formula & system & theory & effective coordination of Y atoms & mean bond length of yttrium atoms [Å] & effective coordination of Hf atoms & mean bond length of hafnium atoms [Å] & effective coordination of O atoms & mean bond length of oxygen atoms [Å] \\
\hline
polar orthorhombic (Pca21) HfO2 with Y on 12.5% of the cation sites and compensating vacancies on 3.12% of the O sites & (111) film at -2% biaxial strain, one quasi-random Hf28Y4O62 cell & r²SCAN+rVV10 & 6.8 & 2.276 & 6.6 & 2.115 & 3.4 & 2.128 \\